First-principles data

crystal	case	method	remark	⟨d⟩ of the stretching bonds [Å]
hydroxylated monoclinic HfO2(-111), with 2.3 terminal OH and 2.3 bridging OH per nm²	band of the antisymmetric Hf-O stretch of O bonded to three Hf and Si (mixed with the skeletal bend at Si bonded to three Cl and two O; one mode per cell) at the reacting site after the step O-H* + SiCl4 → O-SiCl3* + HCl, 1.3 nm² cell	rev-vdW-DF2	the product may have lower forms	2.296
(0001) surface of β-Si3N4 bearing 6.0 NH2 and 6.0 NH per square nanometer	band of the symmetric N-H stretch of weakly hydrogen-bonded NH2 bonded to Hf and Si (the higher in wavenumber of 2 such; one mode per cell) at the reacting site before the step N-HfCl(NH2)2* + NH3 → N-Hf(NH2)3* + HCl (earlier: HfCl4 binds at N-H and loses Cl as HCl, then NH3 replaces the grafted group's Cl with NH2, releasing HCl (twice)), slab model with a cell area of 1.5 nm²	PBEsol	-	1.022
α-cristobalite SiO2(101) with a single-silanol density of 4.9 nm⁻²	band of the O-H stretch of OH bonded to Hf and In (mixed with the O-H stretch of OH bonded to Hf; one mode per cell) at the reacting site after the step Hf-O-H* + InMe3 → Hf-O-InMe2* + CH4 (earlier: HfCl4 binds at O-H and loses Cl as HCl, then H2O replaces the grafted group's Cl with OH, releasing HCl (three times)), slab model with a cell area of 1.6 nm²	PBEsol	the product may have lower forms	0.969
otherwise H-passivated Si(001)-(2×1) surface	band of the symmetric Si-H stretch of SiH3 bonded to Si (one mode per cell) at the reacting site after the step SiH3Cl(g) → SiH3* + Cl* (at the two atoms of one dimer (bare Si and bare Si)), slab model with a cell area of 2.4 nm²	PBEsol	the product may have lower forms	1.500
clean a-InGaZnO4	band of the Al-C stretch of CH3 bonded to Al (mixed with the motion of the slab's own bonds; one mode per cell) at the reacting site after the step AlMe2* → AlMe* + Me* (earlier: AlMe3 monomer dissociates at its bond to Me), slab model with a cell area of 1.2 nm²	PBEsol	one small patch, and a learned potential made the glass; the product may have lower forms	1.940